r2SCAN+D3(BJ) predicts that HfSnS3Se (#8) (-2.4% [010] uniaxial strain) has an electronic density of states near the Fermi level (within about 0.2 eV) of 0.078 states/eV per atom, an E_strained − E_unstrained of 5.795 meV atom⁻¹ and a uniaxial normal stress (compression negative) of -3.065 GPa.

vdW-DF predicts that Pd2AuTe6 (#162) (under biaxial strain of -2.4% in the (0001) plane) (remark: doubtful) has an electronic density of states near the Fermi level (within about 0.2 eV) of 0.525 states/eV per atom.

HSE12s predicts that Zr4Ti2VBi (Amm2) has an electronic density of states near the Fermi level (within about 0.2 eV) of 0.654 states/eV per atom.

r2SCAN predicts that Hf2VC2N (#44) (lattice fixed to that of Hf2NbC2N) has an electronic density of states near the Fermi level (within about 0.2 eV) of 0.432 states/eV per atom.

PBEsol predicts that Dy2CuGa (#123) (remark: not the ground state) has an electronic density of states near the Fermi level (within about 0.2 eV) of 4.791 states/eV per atom, an average v_F of 0.594 10⁵ m/s, an electron spin polarization in an energy window around E_F of -84.89 % and a maximum site-projected spin moment of 4.682 Bohr magnetons.

r2SCAN gives Ti6CSe2 (#12) (under biaxial strain of -2.4% in the (001) plane) an electronic density of states near the Fermi level (within about 0.2 eV) of 0.606 states/eV per atom, an E_strained − E_unstrained of 13.04 meV atom⁻¹ and a direction-averaged in-plane stress σ_ip (positive for tension) of -6.084 GPa.

LDA predicts that V3S2Te4 (#156) has an electronic density of states near the Fermi level (within about 0.2 eV) of 1.045 states/eV per atom, an electron spin polarization in an energy window around E_F of -5.81 % and a maximum site-projected spin moment of 0.515 Bohr magnetons.

WC predicts that Ni3Te4 (R-3m) (at 15 GPa) has an electronic density of states near the Fermi level (within about 0.2 eV) of 0.644 states/eV per atom.